Relaxed structures from a DFT study of F on P's site in Ga3AlP4 (P-43m)

They can include metastable forms and reference structures, such as a clean host or a free molecule. Learned potentials proposed many of the starting structures, and made any amorphous part.

A periodic cell (Al12FGa36P47, charge +2), relaxed in r2SCAN with forces of up to 0.27 eV/Å left:
96
Lattice="5.4595 10.9189 5.4595 5.4595 5.4595 -10.9189 -5.4595 10.9189 -5.4595" pbc="T T T"
P 1.322 14.988 -12.276
Ga 2.745 13.631 -10.897
Al 0.009 16.39 -10.892
Ga 2.716 19.095 -10.881
P 4.059 9.572 -9.603
P 1.345 12.277 -9.568
P -1.375 15.014 -9.567
P 4.093 15.018 -9.555
P 4.088 20.473 -9.56
P 1.358 17.741 -9.538
Ga 2.709 10.946 -8.176
Ga 0.015 13.67 -8.207
Ga 5.458 13.657 -8.183
Ga 2.733 16.376 -8.181
Ga 5.451 19.105 -8.192
Ga 2.724 21.837 -8.192
Ga 5.436 24.542 -8.223
Ga 5.206 8.416 -7.977
P -1.358 12.245 -6.853
P 4.068 6.786 -6.819
P 1.355 9.555 -6.836
P 6.854 9.557 -6.829
P 4.1 12.284 -6.827
P 1.361 15.017 -6.822
P 6.823 15.023 -6.831
P 4.091 17.743 -6.828
P 1.364 20.474 -6.832
P 6.812 20.482 -6.837
P 4.088 23.207 -6.831
Ga -2.521 13.869 -5.71
Al 0.028 10.93 -5.453
Ga 2.739 13.654 -5.467
Ga 8.197 13.669 -5.472
Al 0.013 16.396 -5.463
Al 5.446 16.371 -5.469
Ga 2.723 19.104 -5.47
Ga 8.151 19.087 -5.489
Al 5.438 21.828 -5.474
Ga 2.715 8.211 -5.445
Al 5.459 10.938 -5.448
F -4.429 12.025 -4.451
P 1.353 6.817 -4.116
P -1.356 9.528 -4.137
P 4.101 9.558 -4.1
P 1.384 12.281 -4.105
P 6.839 12.298 -4.103
P -1.368 15.014 -4.068
P 4.089 15.014 -4.099
P 9.573 15.047 -4.103
P 6.804 17.745 -4.109
P 1.359 17.756 -4.084
P 4.084 20.47 -4.102
Ga 2.746 5.485 -2.752
Ga 8.154 16.365 -2.762
Ga 2.698 21.824 -2.767
Ga 0.023 8.171 -2.716
Ga 5.454 8.195 -2.722
Ga 2.741 10.917 -2.728
Ga 0.043 13.635 -2.747
Ga 5.452 13.645 -2.738
Ga 2.729 16.377 -2.737
Ga -0.01 19.126 -2.726
Ga 5.446 19.106 -2.74
Ga -2.488 10.663 -2.489
P 1.319 4.111 -1.403
P -1.369 6.821 -1.371
P 4.096 6.824 -1.362
P 1.367 9.559 -1.37
P -1.348 12.312 -1.353
P 4.095 12.283 -1.371
P 1.362 15.013 -1.374
P 6.82 15.011 -1.378
P -1.363 17.749 -1.365
P 4.091 17.746 -1.373
P 1.359 20.503 -1.35
Al 0.029 0.054 0.024
Al 0.012 5.492 0.009
Ga 2.739 8.198 -0.005
Al 0.028 10.908 0.024
Al 5.452 10.91 -0.015
Ga 2.729 13.644 -0.01
Ga 8.18 13.646 -0.015
Al -0.011 16.366 -0.013
Al 5.447 16.368 -0.022
Ga 2.697 19.082 -0.024
P 6.812 12.284 1.342
P 1.363 6.849 1.359
P 4.09 9.563 1.361
P 1.371 12.293 1.37
P 4.085 15.021 1.352
P 1.353 17.731 1.351
Ga 2.721 5.505 2.718
Ga 2.735 10.916 2.733
Ga 5.433 13.626 2.691
Ga 2.722 16.374 2.72
P 4.103 12.291 4.102

A periodic cell (Al12FGa36P47), relaxed in r2SCAN with forces of up to 0.28 eV/Å left:
96
Lattice="5.4595 10.9189 5.4595 5.4595 5.4595 -10.9189 -5.4595 10.9189 -5.4595" pbc="T T T"
Ga 0.007 13.678 -13.632
P 1.42 15.172 -12.46
P 4.097 12.26 -12.268
P 4.076 23.178 -12.269
Ga 2.706 13.723 -11.017
Al 0.028 16.339 -10.945
Ga 2.727 19.072 -10.936
Al 5.456 21.829 -10.899
F 5.656 6.745 -9.624
P 4.022 9.566 -9.606
P 1.338 12.332 -9.598
P 6.813 12.256 -9.56
P -1.365 14.998 -9.553
P 4.076 15.009 -9.574
P 1.353 17.726 -9.562
P 6.793 17.733 -9.562
P 4.065 20.463 -9.564
P 6.808 23.206 -9.538
Ga 2.692 10.952 -8.216
Ga -0.012 13.648 -8.171
Ga 5.435 13.625 -8.213
Ga 2.722 16.367 -8.19
Ga 8.14 16.352 -8.21
Ga -0.005 19.082 -8.18
Ga 5.428 19.094 -8.194
Ga 2.716 21.832 -8.188
Ga 8.174 21.835 -8.173
Ga 5.203 8.226 -8.134
Ga -2.752 10.922 -8.133
P 6.801 9.468 -6.899
P 9.472 17.742 -6.859
P 4.028 6.749 -6.793
P 1.397 9.521 -6.839
P -1.326 12.244 -6.798
P 4.082 12.265 -6.833
P 1.364 15.01 -6.81
P 6.788 14.989 -6.836
P 4.074 17.733 -6.814
P 1.356 20.462 -6.815
P 6.767 20.484 -6.828
P 4.08 23.215 -6.824
Al 0.045 10.866 -5.475
Al 5.433 10.853 -5.497
Ga 2.721 13.629 -5.45
Ga 8.133 13.599 -5.472
Al 5.432 16.353 -5.462
Ga 8.112 19.091 -5.486
Ga 2.698 8.141 -5.411
Ga -2.745 8.211 -5.424
Al 0.006 16.366 -5.424
Al 10.706 16.427 -5.381
Ga 2.715 19.1 -5.438
Al 5.416 21.845 -5.442
Ga -2.631 13.282 -5.095
P -1.331 9.548 -4.1
P 4.082 9.521 -4.089
P 6.777 12.231 -4.114
P 1.36 12.27 -4.084
P 9.463 14.95 -4.075
P -1.33 14.985 -4.055
P 4.076 15.002 -4.085
P 6.781 17.727 -4.094
P 4.062 20.475 -4.063
P 1.364 6.749 -4.036
P 1.348 17.764 -4.043
Ga -2.653 11.255 -3.076
Ga 0.023 2.723 -2.662
Ga -0.006 8.166 -2.716
Ga 2.725 10.904 -2.724
Ga 5.428 13.613 -2.732
Ga 0.055 13.671 -2.672
Ga 8.111 16.33 -2.724
Ga -2.728 16.351 -2.747
Ga 2.737 16.388 -2.708
Ga -0.014 19.143 -2.656
Ga 5.44 19.103 -2.715
Ga 2.726 5.353 -2.634
P 1.367 9.532 -1.36
P -1.341 12.289 -1.378
P 4.098 6.792 -1.342
P 4.086 12.258 -1.345
P 1.407 15.027 -1.319
P 6.772 14.98 -1.344
P 4.083 17.757 -1.332
P 1.446 3.898 -1.18
P 1.31 20.566 -1.238
Al 0.032 5.401 -0.017
Ga 2.731 8.164 0.009
Al -0.01 10.901 -0.017
Al 5.455 10.902 0.022
Ga 2.747 13.632 0.039
Ga 8.17 13.632 0.02
Al 5.431 16.362 0.032
P 4.082 9.539 1.381
P 6.809 12.271 1.393
P 4.099 14.996 1.418

A periodic cell (Al12FGa36P47, charge -2), relaxed in r2SCAN with forces of up to 0.25 eV/Å left:
96
Lattice="5.4595 10.9189 5.4595 5.4595 5.4595 -10.9189 -5.4595 10.9189 -5.4595" pbc="T T T"
Ga 2.366 17.409 -13.998
Ga 2.744 10.916 -13.629
Ga 0.047 13.696 -13.602
Ga 2.742 21.836 -13.633
P 1.422 15.146 -12.398
Ga 2.687 13.68 -11.016
Al 5.361 16.384 -11.013
Ga 2.792 8.161 -10.889
Al 5.478 10.796 -10.894
Al 0.024 10.913 -10.907
Ga -2.716 13.639 -10.898
Al 0.014 16.296 -10.925
Ga 2.766 19.171 -10.883
Al 5.486 21.864 -10.889
F 5.904 6.611 -10.297
P 1.437 12.241 -9.57
P 4.067 15.006 -9.593
P 1.364 17.744 -9.58
P 6.732 17.742 -9.641
P 4.252 9.37 -9.459
P -1.35 14.976 -9.512
P 4.121 20.514 -9.504
P 6.844 23.221 -9.53
Ga 2.737 5.455 -8.181
Ga 0.022 8.179 -8.173
Ga 2.815 10.811 -8.211
Ga -2.718 10.92 -8.183
Ga 0.047 13.586 -8.204
Ga 5.428 13.621 -8.227
Ga 2.723 16.375 -8.209
Ga -0.003 19.088 -8.198
Ga 5.476 19.11 -8.17
Ga 2.737 21.867 -8.16
Ga 5.746 7.891 -8.003
P -1.286 12.227 -6.852
P 6.786 14.988 -6.856
P 1.403 9.518 -6.807
P 6.841 9.622 -6.75
P 4.089 12.267 -6.829
P 1.37 15.007 -6.832
P 4.096 17.733 -6.828
P 1.361 20.468 -6.826
P 6.853 20.454 -6.795
P 4.116 23.213 -6.806
P 4.066 6.766 -6.749
Al 10.682 16.25 -5.676
Ga 2.718 13.63 -5.46
Ga 8.154 13.626 -5.465
Al 0.019 16.39 -5.464
Al 5.458 16.363 -5.464
Ga 2.749 19.119 -5.46
Al 0.005 5.456 -5.43
Ga 2.709 8.12 -5.413
Ga -2.685 8.239 -5.401
Al -0.01 10.835 -5.441
Al 5.444 10.932 -5.428
Ga -2.56 13.333 -5.172
P 4.079 9.541 -4.086
P 1.338 12.284 -4.094
P 6.797 12.293 -4.065
P 4.088 15.012 -4.092
P 9.515 14.964 -4.096
P -1.308 15.067 -4.078
P 6.826 17.726 -4.1
P 1.384 17.756 -4.108
P 4.112 20.469 -4.087
P 1.346 6.779 -4.017
P -1.483 9.689 -4.029
Ga -0.099 8.222 -2.773
Ga 0.024 2.703 -2.675
Ga 2.705 10.913 -2.734
Ga 0.034 13.711 -2.694
Ga 5.453 13.664 -2.702
Ga 2.756 16.412 -2.715
Ga -0.002 19.102 -2.743
Ga 2.704 5.348 -2.639
P 4.086 6.807 -1.366
P 1.322 9.545 -1.388
P 4.085 12.273 -1.36
P -1.411 12.378 -1.412
P -1.355 17.747 -1.354
P 1.369 20.451 -1.381
P -1.335 6.787 -1.336
P 6.827 15.015 -1.341
P 1.411 15.054 -1.338
P 4.11 17.759 -1.339
P 1.45 3.905 -1.204
Ga 2.691 8.163 -0.026
Al 5.45 10.904 0.001
Ga 2.741 13.649 0.018
P 4.064 9.528 1.333
P 1.352 6.786 1.354
P 6.819 12.268 1.365
P 4.116 14.995 1.395
Ga 2.61 10.89 2.611
P 3.944 12.237 3.94

A periodic cell (Al12FGa36P47, charge -1, atomic moments summing to 0.6 μB), relaxed in r2SCAN with forces of up to 0.21 eV/Å left:
96
Lattice="5.4595 10.9189 5.4595 5.4595 5.4595 -10.9189 -5.4595 10.9189 -5.4595" pbc="T T T"
Al 0.091 16.242 -16.285
F 1.329 16.467 -15.029
P 1.31 14.968 -12.245
Ga 2.686 19.134 -10.958
Ga 2.779 8.203 -10.89
Ga -2.733 13.642 -10.905
Ga 2.711 13.626 -10.892
Al -0.045 16.411 -10.93
P 4.082 15.027 -9.566
P 1.355 17.753 -9.57
P 4.086 20.46 -9.569
P 4.105 9.598 -9.546
P 1.329 12.285 -9.536
P -1.371 15.017 -9.55
Ga 5.731 8.112 -8.516
Ga 2.753 5.487 -8.153
Ga 0.013 8.181 -8.191
Ga -2.694 10.948 -8.166
Ga 2.727 10.927 -8.197
Ga 5.463 13.662 -8.202
Ga 2.713 16.385 -8.193
Ga 5.458 19.105 -8.192
Ga 2.72 21.825 -8.196
Ga 5.428 24.524 -8.185
Ga -0.057 13.626 -8.147
P 4.178 6.876 -6.908
P 6.801 9.57 -6.869
P 1.37 9.556 -6.829
P 4.095 12.3 -6.833
P 1.346 15.017 -6.834
P 6.828 15.026 -6.823
P 4.092 17.741 -6.824
P 1.356 20.47 -6.824
P 6.839 20.454 -6.825
P 4.083 23.168 -6.808
P -1.447 12.337 -6.743
Ga 2.774 8.165 -5.516
Al 5.457 10.907 -5.488
Al -0.011 10.952 -5.506
Ga 8.171 13.64 -5.455
Ga 2.72 13.653 -5.472
Al -0.026 16.369 -5.463
Al 5.465 16.385 -5.452
Ga 2.732 19.11 -5.455
Al 5.47 21.813 -5.453
Ga -3.042 13.569 -5.18
P -1.326 9.509 -4.151
P 1.386 6.821 -4.129
P 4.087 9.556 -4.112
P 1.35 12.293 -4.105
P 6.808 12.273 -4.101
P -1.405 15.033 -4.116
P 4.094 15.01 -4.104
P 9.517 14.981 -4.07
P 1.36 17.734 -4.11
P 6.841 17.743 -4.097
P 4.096 20.47 -4.085
Ga 0.03 8.167 -2.75
Ga -0.037 13.675 -2.773
Ga 0.03 2.743 -2.677
Ga -2.728 5.455 -2.728
Ga 2.722 5.463 -2.728
Ga 5.449 8.193 -2.738
Ga -2.662 10.686 -2.664
Ga 2.725 10.924 -2.747
Ga 5.463 13.651 -2.729
Ga -2.716 16.394 -2.715
Ga 2.723 16.366 -2.739
Ga 0.005 19.101 -2.745
P -1.375 6.85 -1.379
P 4.087 6.841 -1.365
P 1.355 9.567 -1.376
P -1.426 12.283 -1.428
P 4.096 12.281 -1.369
P 1.352 15.001 -1.373
P 6.833 15.009 -1.364
P 4.111 17.708 -1.375
P -1.358 17.763 -1.358
P 1.391 20.444 -1.399
P 1.376 4.131 -1.347
Al -0.023 5.478 -0.023
Ga 2.719 8.202 0.006
Al -0.019 10.931 -0.02
Al 5.466 10.926 0.006
Ga 2.728 13.645 -0.001
Al -0.008 16.369 -0.008
Al 5.466 16.352 0.012
Ga 2.733 19.065 -0.031
P 1.359 6.833 1.358
P 4.097 9.567 1.37
P 1.372 12.275 1.372
P 6.821 12.284 1.382
P 4.096 14.993 1.38
P 1.357 17.733 1.357
Ga 2.779 10.936 2.78
P 4.202 12.256 4.202

A periodic cell (Al12FGa36P47, charge +1, atomic moments summing to 0.4 μB), relaxed in r2SCAN with forces of up to 0.39 eV/Å left:
96
Lattice="5.4595 10.9189 5.4595 5.4595 5.4595 -10.9189 -5.4595 10.9189 -5.4595" pbc="T T T"
P 1.369 15.031 -12.318
P 4.101 23.199 -12.273
Ga 2.746 13.653 -10.934
Al 0.022 16.368 -10.909
Ga 2.732 19.092 -10.911
Al 5.357 5.535 -10.83
F 5.965 6.729 -9.632
P 4.069 9.554 -9.602
P 1.363 12.289 -9.566
P -1.354 15.004 -9.556
P 4.097 15.013 -9.557
P 1.37 17.735 -9.554
P 4.089 20.468 -9.56
P 6.818 23.202 -9.556
Ga 5.298 8.218 -8.153
Ga -2.743 10.921 -8.171
Ga 2.729 10.929 -8.189
Ga 5.466 13.645 -8.194
Ga 0.023 13.659 -8.189
Ga 2.739 16.376 -8.184
Ga 0.014 19.102 -8.185
Ga 5.449 19.101 -8.189
Ga 2.728 21.833 -8.194
Ga 8.185 21.838 -8.188
Ga 5.453 24.557 -8.194
P 6.837 9.49 -6.888
P 4.076 6.768 -6.819
P 1.379 9.541 -6.835
P -1.322 12.253 -6.827
P 4.109 12.275 -6.832
P 1.378 15.018 -6.813
P 6.824 15.011 -6.828
P 4.094 17.74 -6.815
P 9.532 17.754 -6.835
P 1.372 20.471 -6.821
P 6.799 20.487 -6.831
P 4.087 23.205 -6.823
Ga 2.735 8.182 -5.452
Al 0.044 10.904 -5.452
Al 5.466 10.88 -5.489
Ga 2.746 13.64 -5.46
Ga 8.176 13.632 -5.467
Ga -2.56 13.704 -5.507
Al 5.457 16.368 -5.461
Ga 8.144 19.099 -5.487
Al 5.44 21.84 -5.453
Al 0.031 16.4 -5.445
Ga 2.734 19.11 -5.45
P 1.384 6.797 -4.096
P -1.328 9.528 -4.109
P 4.109 9.537 -4.1
P 1.385 12.278 -4.092
P 6.815 12.259 -4.115
P -1.315 15.026 -4.06
P 4.094 15.012 -4.094
P 9.523 14.993 -4.082
P 6.809 17.741 -4.096
P 1.372 17.773 -4.056
P 4.083 20.481 -4.076
Ga 0.006 2.721 -2.728
Ga 2.759 5.446 -2.717
Ga 0.033 8.163 -2.714
Ga -2.569 10.852 -2.66
Ga 2.749 10.906 -2.73
Ga 0.053 13.648 -2.715
Ga 5.451 13.628 -2.74
Ga 8.145 16.347 -2.733
Ga -2.717 16.386 -2.737
Ga 2.743 16.383 -2.72
Ga 5.45 19.104 -2.726
Ga 0.007 19.151 -2.675
P -1.352 6.81 -1.365
P 4.112 6.819 -1.356
P 1.384 9.546 -1.362
P 4.103 12.269 -1.363
P 1.39 15.018 -1.35
P 6.803 14.995 -1.361
P 1.388 4.054 -1.336
P -1.322 12.303 -1.346
P 4.094 17.753 -1.347
P 1.344 20.566 -1.265
Al 0.028 5.457 0
Ga 2.75 8.181 0.009
Al 0.028 10.901 0.014
Al 5.467 10.91 0.004
Ga 2.747 13.638 0.006
Ga 8.187 13.644 0.004
Al 0.003 16.368 0.003
Al 5.453 16.368 0.008
Ga 2.715 19.113 0.006
P 1.375 6.822 1.364
P 4.103 9.556 1.375
P 1.369 12.289 1.369
P 6.825 12.28 1.369
P 4.097 15.012 1.379
Ga 2.724 10.909 2.723

A periodic cell (Al12FGa36P47, charge -2), relaxed in r2SCAN with forces of up to 0.27 eV/Å left:
96
Lattice="5.4595 10.9189 5.4595 5.4595 5.4595 -10.9189 -5.4595 10.9189 -5.4595" pbc="T T T"
Ga 0.046 13.702 -13.616
P 1.415 15.163 -12.412
Ga 2.687 13.697 -11.024
Ga 2.786 8.171 -10.883
Al 0.03 10.92 -10.919
Ga -2.714 13.64 -10.897
Al 0.01 16.318 -10.934
Ga 2.769 19.173 -10.888
P 1.439 12.25 -9.582
P 4.071 15.017 -9.6
P 1.365 17.755 -9.58
P 4.261 9.377 -9.472
P -1.352 14.99 -9.524
P 4.124 20.516 -9.509
Ga 2.728 5.454 -8.174
Ga 0.025 8.181 -8.175
Ga 2.817 10.819 -8.222
Ga -2.712 10.908 -8.197
Ga 0.042 13.592 -8.22
Ga 5.428 13.631 -8.229
Ga 2.727 16.382 -8.216
Ga 5.483 19.117 -8.174
Ga 2.744 21.867 -8.161
Ga 5.772 7.883 -8.023
P -1.298 12.236 -6.867
P 6.796 14.993 -6.859
P 4.062 6.78 -6.764
P 1.402 9.53 -6.814
P 6.852 9.623 -6.763
P 4.091 12.271 -6.833
P 1.369 15.007 -6.848
P 4.105 17.737 -6.836
P 1.366 20.47 -6.83
P 6.862 20.46 -6.803
P 4.121 23.222 -6.811
Al -0.011 10.857 -5.456
Ga 2.718 13.636 -5.467
Ga 8.159 13.626 -5.468
Al 0.025 16.39 -5.477
Al 5.463 16.367 -5.468
Ga 2.758 19.119 -5.469
Al 0.007 5.458 -5.435
Ga 2.708 8.131 -5.422
Ga -2.691 8.243 -5.418
Al 5.452 10.931 -5.441
Ga -2.547 13.344 -5.156
F -4.81 11.939 -4.872
P 4.076 9.552 -4.097
P 1.343 12.292 -4.099
P 6.808 12.289 -4.073
P 4.096 15.009 -4.099
P 9.51 14.976 -4.1
P -1.296 15.086 -4.074
P 1.394 17.747 -4.124
P 6.827 17.727 -4.1
P 4.126 20.466 -4.104
P 1.343 6.79 -4.028
P -1.487 9.702 -4.045
Ga -3.057 11.884 -3.079
Ga -0.1 8.233 -2.777
Ga -0.005 19.08 -2.774
Ga 0.041 2.71 -2.676
Ga -2.713 5.466 -2.718
Ga 5.452 8.179 -2.746
Ga 2.71 10.923 -2.735
Ga 0.036 13.714 -2.696
Ga 5.459 13.657 -2.709
Ga -2.715 16.389 -2.72
Ga 2.762 16.406 -2.723
Ga 2.702 5.362 -2.648
P 4.089 6.813 -1.374
P 1.322 9.559 -1.395
P 4.09 12.279 -1.359
P -1.396 12.379 -1.402
P -1.349 17.747 -1.357
P 1.362 20.424 -1.422
P -1.34 6.797 -1.342
P 6.822 15.006 -1.342
P 1.416 15.057 -1.341
P 4.112 17.76 -1.343
P 1.457 3.914 -1.203
Al -0.077 10.94 -0.081
Al 0.025 5.354 0.015
Ga 2.691 8.172 -0.038
Al 5.456 10.907 -0.002
Ga 2.751 13.659 0.019
Al 0.031 16.403 0.026
P 4.063 9.533 1.327
P 1.298 12.294 1.291
P 1.354 6.803 1.35
P 6.824 12.265 1.364
P 4.123 15 1.399
P 1.385 17.769 1.379
Ga 2.633 10.899 2.628
P 3.968 12.256 3.964
Al 5.231 10.754 5.219

A periodic cell (Al12FGa36P47, charge -2), relaxed in r2SCAN with forces of up to 0.15 eV/Å left:
96
Lattice="5.4595 10.9189 5.4595 5.4595 5.4595 -10.9189 -5.4595 10.9189 -5.4595" pbc="T T T"
Al 0.393 16.975 -15.961
Ga 2.716 21.757 -13.659
P 4.09 12.265 -12.287
P 4.08 23.197 -12.296
P 1.347 14.922 -12.171
Ga 2.657 19.111 -10.978
Ga 2.733 8.226 -10.939
Al 5.451 10.904 -10.925
Ga 2.739 13.571 -10.854
Al -0.035 16.376 -10.899
Al 5.476 16.367 -10.9
Al 5.444 21.841 -10.932
P 4.059 9.594 -9.559
P 1.353 17.737 -9.553
P 4.062 20.454 -9.596
P 6.802 23.225 -9.572
P 1.332 12.247 -9.543
P -1.376 14.99 -9.545
P 4.1 15 -9.539
P 6.846 17.73 -9.531
Ga 5.376 7.85 -8.548
Ga 2.746 5.427 -8.175
Ga 2.72 10.915 -8.191
Ga -0.004 13.627 -8.184
Ga 5.491 13.645 -8.171
Ga 2.721 16.372 -8.182
Ga 5.438 19.106 -8.213
Ga 2.72 21.835 -8.208
Ga 8.162 21.847 -8.211
Ga 5.423 24.611 -8.221
Ga 8.273 16.422 -8.104
P 6.724 9.408 -6.984
P -1.34 12.27 -6.851
P 6.791 20.479 -6.853
P 4.063 6.808 -6.789
P 1.372 9.532 -6.832
P 4.104 12.273 -6.825
P 1.352 15.011 -6.816
P 6.856 15.027 -6.808
P 4.093 17.735 -6.825
P 1.36 20.473 -6.827
P 4.08 23.209 -6.845
P 9.656 17.783 -6.719
Ga 2.729 8.169 -5.457
Al 5.494 10.844 -5.538
Al 0.013 10.919 -5.493
Ga -3.092 13.317 -5.522
Ga 2.737 13.642 -5.467
Al 5.473 16.38 -5.451
Ga 2.7 19.075 -5.457
Al 5.429 21.827 -5.479
Ga 8.268 13.708 -5.419
Al -0.078 16.306 -5.422
P 6.835 12.27 -4.151
P -1.521 14.873 -4.189
P 1.371 6.788 -4.126
P -1.253 9.461 -4.111
P 4.102 9.55 -4.106
P 1.365 12.276 -4.106
P 4.089 15.013 -4.096
P 9.653 15.157 -4.135
P 1.308 17.731 -4.08
P 6.842 17.742 -4.101
P 4.074 20.449 -4.117
F -3.879 10.804 -3.893
Ga 5.458 13.614 -2.757
Ga -0.058 13.651 -2.8
Ga 5.459 19.095 -2.752
Ga -0.024 2.768 -2.722
Ga 2.726 5.455 -2.738
Ga 0.062 8.111 -2.72
Ga 5.45 8.181 -2.72
Ga 2.735 10.911 -2.737
Ga 2.709 16.377 -2.734
Ga 2.737 21.806 -2.709
Ga 0.038 19.169 -2.646
Ga -2.517 10.573 -2.516
P 1.359 4.135 -1.398
P 4.091 6.814 -1.352
P 1.378 9.539 -1.357
P -1.374 12.266 -1.373
P 4.09 12.274 -1.365
P 1.322 14.995 -1.394
P 6.797 14.989 -1.381
P 4.072 17.753 -1.377
P 1.318 20.619 -1.261
Ga 2.746 8.187 0.035
Al 5.466 10.922 0.017
Ga 2.704 13.646 -0.017
Ga 8.164 13.634 0.002
Al 5.435 16.369 -0.028
Ga 2.692 19.153 -0.033
P 4.062 15.022 1.336
P 1.367 6.811 1.368
P 4.11 9.569 1.399
P 6.815 12.285 1.386

A periodic cell (Al12FGa36P47, charge -2), relaxed in r2SCAN with forces of up to 0.20 eV/Å left:
96
Lattice="5.4595 10.9189 5.4595 5.4595 5.4595 -10.9189 -5.4595 10.9189 -5.4595" pbc="T T T"
Al 0.385 16.98 -15.962
Ga 2.715 21.761 -13.661
P 1.346 14.924 -12.174
Ga 2.656 19.111 -10.98
Ga 2.733 8.23 -10.941
Al 5.449 10.91 -10.928
Ga 2.738 13.576 -10.855
Al -0.034 16.38 -10.902
Al 5.442 21.842 -10.934
P 4.055 9.603 -9.561
P 1.353 17.738 -9.553
P 4.06 20.455 -9.598
P 6.8 23.227 -9.575
P 1.33 12.254 -9.544
P -1.376 14.995 -9.546
P 4.102 15.002 -9.539
P 6.846 17.733 -9.53
Ga 5.371 7.858 -8.556
Ga 2.748 5.433 -8.174
Ga -2.722 10.892 -8.166
Ga 2.718 10.922 -8.191
Ga -0.007 13.631 -8.182
Ga 5.492 13.647 -8.17
Ga 2.722 16.374 -8.181
Ga 5.438 19.109 -8.214
Ga 2.721 21.837 -8.21
Ga 8.16 21.85 -8.213
Ga 5.423 24.609 -8.22
P 6.724 9.411 -6.986
P 6.79 20.483 -6.853
P 4.065 6.815 -6.791
P 1.37 9.539 -6.833
P -1.344 12.276 -6.847
P 4.105 12.276 -6.826
P 1.352 15.014 -6.816
P 6.857 15.03 -6.808
P 4.094 17.738 -6.825
P 1.36 20.477 -6.828
P 4.078 23.211 -6.843
P 9.654 17.785 -6.722
Ga 2.729 8.175 -5.46
Al 5.495 10.847 -5.539
Al 0.01 10.923 -5.492
Ga -3.103 13.328 -5.527
Ga 2.737 13.644 -5.467
Al 5.475 16.383 -5.452
Ga 2.7 19.079 -5.458
Al 5.428 21.83 -5.477
Ga 8.274 13.713 -5.421
Al -0.078 16.309 -5.423
P 6.838 12.275 -4.153
P -1.521 14.877 -4.189
P 1.373 6.795 -4.129
P -1.253 9.46 -4.111
P 4.103 9.555 -4.107
P 1.366 12.277 -4.106
P 4.089 15.017 -4.097
P 9.659 15.163 -4.133
P 1.307 17.735 -4.08
P 6.843 17.746 -4.102
P 4.073 20.452 -4.116
F -3.851 10.877 -3.883
Ga 5.458 13.617 -2.758
Ga -0.059 13.651 -2.801
Ga 5.46 19.099 -2.751
Ga -0.025 2.773 -2.723
Ga 2.726 5.462 -2.742
Ga 0.063 8.115 -2.719
Ga 5.45 8.185 -2.721
Ga 2.736 10.914 -2.736
Ga 2.708 16.38 -2.736
Ga 0.039 19.173 -2.643
Ga -2.512 10.571 -2.513
P 1.357 4.145 -1.403
P -1.372 6.81 -1.37
P 4.092 6.817 -1.354
P 1.379 9.542 -1.356
P -1.372 12.266 -1.371
P 4.091 12.278 -1.365
P 1.321 14.998 -1.396
P 6.799 14.992 -1.384
P -1.379 17.739 -1.378
P 4.073 17.754 -1.379
P 1.319 20.623 -1.257
Ga 2.748 8.188 0.035
Al 0.019 10.911 0.02
Al 5.466 10.926 0.017
Ga 8.164 13.638 0.002
Ga 2.703 13.65 -0.018
Al 5.437 16.372 -0.029
Ga 2.694 19.151 -0.035
P 4.062 15.027 1.334
P 1.366 6.814 1.367
P 4.112 9.571 1.399
P 6.815 12.288 1.387
Ga 2.812 10.965 2.813

A periodic cell (Al6FGa18P23, charge -1, atomic moments summing to 0.5 μB), relaxed in r2SCAN with forces of up to 0.66 eV/Å left:
48
Lattice="-5.4595 -5.4595 5.4595 -5.4595 5.4595 5.4595 -5.4595 0 -10.9189" pbc="T T T"
Ga -8.226 -0.098 -8.076
P -6.835 1.369 -6.843
P -9.506 -1.547 -6.61
Al -5.449 0.008 -5.523
Ga -8.19 2.721 -5.461
Al -10.912 -0.054 -5.425
Ga -8.113 -3.071 -5.043
F -10.399 -4.668 -4.307
P -12.285 -1.391 -4.05
P -6.765 -1.348 -4.091
P -9.557 1.361 -4.089
Ga -2.774 0.016 -2.76
Ga -10.81 -2.768 -2.74
Ga -5.417 -2.675 -2.701
Ga -13.637 0.004 -2.692
Ga -8.145 0.017 -2.746
Ga -10.902 2.758 -2.722
P -9.502 4.292 -1.561
P -6.8 -4.055 -1.384
P -6.811 1.402 -1.372
P -9.483 -1.33 -1.349
P -4.076 -1.34 -1.331
P -12.247 1.372 -1.345
Ga -8.226 2.832 -0.112
Ga -8.143 -2.713 0.007
Al -10.872 0.001 -0.03
Al -5.471 0.018 0.018
P -9.571 -4.07 1.327
P -12.281 -1.32 1.318
P -9.546 1.43 1.332
P -6.794 -1.364 1.407
P -4.108 1.326 1.426
P -6.858 4.1 1.351
Ga -13.62 0.444 2.341
Ga -10.933 -2.687 2.702
Ga -8.191 0.032 2.709
Ga -5.488 2.728 2.733
Ga -5.437 -2.737 2.806
P -6.893 -4.099 4.079
P -9.557 -1.353 4.097
P -6.821 1.339 4.118
P -4.13 4.095 4.115
Al -10.956 -0.005 5.444
Al -5.704 5.298 5.391
Ga -8.209 -2.739 5.503
Ga -8.258 2.648 5.473
P -9.608 1.32 6.854
P -6.951 3.982 6.853
